Simulation summary

[r²SCAN] Li6S2Se (#139), biaxial ε∥ = -1.5%, (001) plane (remark: without LO-TO splitting): highest zone-center phonon frequency = 491 cm⁻¹
[AM05] Y3AlC (#221) (remark: doubtful: differences from other cells or methods may come from unequal k-meshes, smearings or other settings; without LO-TO splitting): highest zone-center phonon frequency = 311 cm⁻¹